DFT results

Compound  Space group  System  Theory  Remark  Result
Mo₂TiC₃  No. 187  -  PBE  -  density of states within about 0.4 eV of the Fermi energy 0.451 states/eV per atom
TiCoO₂Br₂  -  2D form, uniaxial strain of -1% in the sheet plane, transverse to the shortest primitive vector  PBEsol  -  net magnetization 0.5 Bohr magnetons per atom
MoNbS₃Se  No. 156  -  GFN1-xTB (tight binding)  -  cell volume per atom 17 Å^3/atom
HFeO₂  No. 31  +2.4% (001) biaxial strain, out-of-plane dimension fixed  PBEsol  -  average nearest-neighbour interatomic distance 1.367 angstrom; smallest first-neighbour distance of hydrogen 1.052 angstrom; maximum distance from H to its first-shell neighbors 1.052 angstrom
ZrSiS  No. 129  under biaxial strain of -0.8% in the (110) plane  PBEsol  -  lowest Γ-point phonon frequency excluding acoustic modes (imaginary reported as negative) 131.9 cm-1
AlB₅N₆  No. 189  -  SevenNet-0 (machine-learned potential)  doubtful: it includes the strain energy of another functional's geometry  E_form -1.1 eV per atom
Cr3Mn3Ir2  P-6m2  -  SevenNet-l3i5 (machine-learned potential)  without LO-TO splitting  top zone-centre optical mode 262 cm-1
NbVO₄  No. 65  under biaxial strain of -0.5% in the (001) plane  PBEsol  -  net magnetization 0.3 Bohr magnetons per atom
B2 CsH  -  +2.25% [110]/[001] shear strain  revPBE  doubtful  conduction-band effective mass 0.40 m_0
SnHfS₂Se₂  -  2D form, with the lattice vectors of TiSnS₂Se₂  PBE  -  vacuum work function 6.0 eV
Bi₂Te₂Se  -  2D form, biaxially strained in plane by +2%  PBEsol  without LO-TO splitting  top zone-centre optical mode 152 cm-1
SnHf₃O₈  No. 215  -  optB88-vdW  -  theoretical E_gap 3.8 eV
HgAc₄LiGe₂  No. 166  under uniaxial strain of +2% in the [0001] direction  r²SCAN  -  cell volume per atom 31 Å^3/atom
CaSnZr2O6  P4/mmm  -  r²SCAN  -  conduction-band effective mass 0.70 m_0
AlN  -  2D form  r2SCAN+D4  without LO-TO splitting  top zone-centre optical mode 888 cm-1
Zn2SeTe  R3m  -2.4% biaxial strain in the (0001) plane  Stillinger-Weber (force field)  -  total energy per atom referenced to zero strain 16.07 meV atom⁻¹; mean in-plane stress (negative in compression) -4.518 GPa
HfTiCN  No. 123  -  PET-OMAD-S (machine-learned potential)  -  lowest Γ-point phonon frequency excluding acoustic modes (imaginary reported as negative) 220.9 cm-1
AlGa₂InO₆  No. 146  -  r²SCAN  -  directional harmonic mean hole mass ⟨1/mh*⟩⁻¹ 1.686 m_0
InVLu  No. 42  -  MACE-MPA-0 (machine-learned potential)  -  E_form 0.1 eV per atom
NaLaOS  No. 129  -  PBE+D3(BJ)  -  cell volume per atom 20 Å^3/atom
Nb₂TaN₃  No. 164  -  PBEsol  -  density of states within about 0.2 eV of the Fermi energy 0.426 states/eV per atom
TaTiGeSi₃  No. 21  -  PET-OMat-S (machine-learned potential)  -  bulk elastic modulus 152 GPa
TiNbSi₄  No. 12  under biaxial strain of +1.5% in the (001) plane  PBEsol  -  cell volume per atom 15 Å^3/atom
VTiO₄  No. 7  -  PET-OMat-S (machine-learned potential)  -  cell volume per atom 11 Å^3/atom